Computed values

Crystal; Space group; Theory; Remark; Result
BeCdSn2As4; I-4; PET-OMat-S+D3(BJ) (machine-learned potential); -; "shear modulus (Hill average) 27.92 GPa; Young's modulus (Hill average) 72.41 GPa; elastic constant C11 81.38 GPa; elastic constant C12 49.00 GPa; elastic constant C13 46.44 GPa; elastic constant C33 87.80 GPa"
AuSbF6; R-3; SevenNet-l3i5 (machine-learned potential); -; "shear modulus (Hill average) 3.19 GPa; Young's modulus (Hill average) 8.51 GPa; elastic constant C11 11.89 GPa; elastic constant C12 5.09 GPa; elastic constant C13 7.41 GPa; elastic constant C33 16.38 GPa"
orthorhombic Mo₆NbTi; Amm2, #38; PET-OMAD-S (machine-learned potential); -; "shear modulus (Hill average) 71.30 GPa; Young's modulus (Hill average) 193.3 GPa; Poisson's ratio (Hill average) 0.355; longitudinal speed of sound in a polycrystal 5.759 km/s; transverse speed of sound in a polycrystal 2.728 km/s; elastic Debye temperature 366.3 K"
orthorhombic PbGe₅C₂; Pmm2, #25; PET-OMAD-S (machine-learned potential); -; "shear modulus (Hill average) 49.06 GPa; Young's modulus (Hill average) 123.3 GPa; highest zone-centre vibration of the computed cell 662.8 cm⁻¹; Poisson's ratio (Hill average) 0.257; longitudinal speed of sound in a polycrystal 4.743 km/s; transverse speed of sound in a polycrystal 2.714 km/s"
tetragonal CuHf₃; P4/mmm, #123; PET-OMat-S (machine-learned potential); -; "shear modulus (Hill average) 55.82 GPa; Young's modulus (Hill average) 144.2 GPa; elastic constant C11 187.2 GPa; elastic constant C12 71.32 GPa; elastic constant C13 88.63 GPa; elastic constant C33 164.7 GPa"
tetragonal Na₄OBrI; I4mm, #107; SevenNet-l3i5 (machine-learned potential); -; "shear modulus (Hill average) 11.56 GPa; Young's modulus (Hill average) 29.26 GPa; elastic constant C11 41.39 GPa; elastic constant C12 11.66 GPa; elastic constant C13 12.60 GPa; elastic constant C33 32.02 GPa"
tetragonal PdCo₃Fe₂; P4mm, #99; SevenNet-0 (machine-learned potential); doubtful: it relaxed to a cell whose proportions differ from the given one's by over 8%; "shear modulus (Hill average) 37.86 GPa; Young's modulus (Hill average) 101.4 GPa; elastic constant C11 165.7 GPa; elastic constant C12 47.65 GPa; elastic constant C13 126.4 GPa; elastic constant C33 167.6 GPa"
monoclinic InAt₃; C2/m, #12; PET-MAD-S 1.6+D3(BJ) (machine-learned potential); -; "shear modulus (Hill average) 8.88 GPa; Young's modulus (Hill average) 23.36 GPa; Poisson's ratio (Hill average) 0.315"